{"formula": "AlGaMnSe4", "sg": "I-4", "xc": "r2SCAN+rVV10", "mean combined spin moment of each Mn atom and the polarization it induces [μB]": 5}